{"compound": "gaseous SH(NEt2)", "system": "name: (diethylamido)hydridosulfur", "method": "ωB97X-D3(BJ)", "S-H distance (center to ligand) [Å]": 1.360, "S-N distance [Å]": 1.689, "H-S-N angle [degrees]": 100}
{"compound": "gaseous SH(OiPr)⁺", "system": "doublet, cation of: hydrido(isopropoxo)sulfur", "method": "ωB97X-D3(BJ)", "remark": "the ion is at best metastable", "S-H distance (center to ligand) [Å]": 1.357, "S-O distance [Å]": 1.551, "H-S-O angle [degrees]": 96}
{"compound": "gaseous SH(OEt)⁻", "system": "doublet, anion of: ethoxohydridosulfur", "method": "ωB97X-D3(BJ)", "S-H distance (center to ligand) [Å]": 1.336, "S-O distance [Å]": 2.387, "H-S-O angle [degrees]": 80}